Compound	Case	Method	Remark	Result
a free-standing (110) film of 12 cation layers cut from tetragonal (P42/nmc) Hf0.5Zr0.5O2	indexed on a 3.6 × 3.6 × 5.2 Å cell, Hf and Zr in alternate planes, bare	r²SCAN+rVV10	not checked against measurements; it may have no barrier to the lower form; only metastable	CN_eff (cation layer 7 from the higher-E_vac side) 6.6; CN_eff (cation layer 8 from the higher-E_vac side) 6.8; CN_eff (cation layer 9 from the higher-E_vac side) 6.5; CN_eff (cation layer 10 from the higher-E_vac side) 6.6; CN_eff (cation layer 11 from the higher-E_vac side) 6.2; CN_eff (cation layer 12 from the higher-E_vac side) 4.8
free-standing ZrO₂ slab (parent phase: polar orthorhombic Pca21, orientation: (111), cation layers: 8)	polar axis c, with 4 H2O taken up on each face per 46 Å² cell	r²SCAN+rVV10	not checked against measurements	effective coordination number in cation layer 7, counted from the positively polarized surface 6.6; effective coordination number in cation layer 8, counted from the positively polarized surface 6.7
a free-standing (011) film of 8 cation layers cut from polar orthorhombic (Pca21) HfO2	polar axis c, at +1.5% biaxial strain, with 1 × (OH⁻ added on the positive face and H⁺ added on the negative face) per 38 Å² cell	r²SCAN+rVV10	not checked against measurements	effective coordination number in cation layer 7, counted from the positively polarized surface 6.8; effective coordination number in cation layer 8, counted from the positively polarized surface 5.3